| formula | symmetry | case | method | result |
|---|---|---|---|---|
| SrRuTeO6 | P312 | - | N12 | shear modulus (VRH average) 46.29 GPa; E_Hill 120.7 GPa; elastic stiffness c11 223.8 GPa; elastic stiffness c12 114.7 GPa; elastic stiffness c13 55.86 GPa; elastic stiffness c33 109.2 GPa |
| SnTiCl6 | Fm-3m | - | SevenNet-0 (machine-learned potential) | shear modulus (VRH average) 9.65 GPa; E_Hill 26.00 GPa; elastic stiffness c11 63.31 GPa; elastic stiffness c12 11.04 GPa; elastic stiffness c44 4.20 GPa; Poisson's ratio νH in the Hill approximation 0.348 |
| Hg2Zn3S5 | R3m | - | Stillinger-Weber (force field) | shear modulus (VRH average) 27.79 GPa; E_Hill 75.36 GPa; elastic stiffness c11 131.2 GPa; elastic stiffness c12 67.85 GPa; elastic stiffness c13 64.30 GPa; elastic stiffness c33 128.5 GPa |
| Au2CdSiSe4 | Pmn21 | - | MACE-MPA-0+D3(BJ) (machine-learned potential) | shear modulus (VRH average) 10.82 GPa; E_Hill 29.41 GPa; Poisson's ratio νH in the Hill approximation 0.360; aggregate compressional wave velocity VP 2.619 km s⁻¹; isotropic aggregate VS 1.226 km s⁻¹; ΘD (elastic) 141.4 K |
| Co5Ni2Si2Ge2 | P3m1 | - | PET-OMat-S (machine-learned potential) | shear modulus (VRH average) 52.74 GPa; E_Hill 143.7 GPa; elastic stiffness c11 289.9 GPa; elastic stiffness c12 195.3 GPa; elastic stiffness c13 84.03 GPa; elastic stiffness c33 277.2 GPa |
| LaPtGa2 | Cmmm | - | PET-OMat-S (machine-learned potential) | shear modulus (VRH average) 34.94 GPa; E_Hill 92.49 GPa; Poisson's ratio νH in the Hill approximation 0.323; aggregate compressional wave velocity VP 3.845 km s⁻¹; isotropic aggregate VS 1.964 km s⁻¹; ΘD (elastic) 234.9 K |
| HfSiGe2O8 | P-1 | P-1 order with 50% unlike pairs | MACE-MPA-0 (machine-learned potential) | shear modulus (VRH average) 126.2 GPa; E_Hill 317.2 GPa; highest Γ-point phonon frequency of the simulation cell 843.8 cm-1; energy difference ΔE with respect to the C2/m arrangement having 67% dissimilar-atom pairs 9.267 meV atom⁻¹; Poisson's ratio νH in the Hill approximation 0.256; aggregate compressional wave velocity VP 7.591 km s⁻¹ |
| CoNi12Au3 | P4/mmm | - | PET-OMat-S (machine-learned potential) | shear modulus (VRH average) 73.26 GPa; E_Hill 194.5 GPa; elastic stiffness c11 248.3 GPa; elastic stiffness c12 158.2 GPa; elastic stiffness c13 156.8 GPa; elastic stiffness c33 248.5 GPa |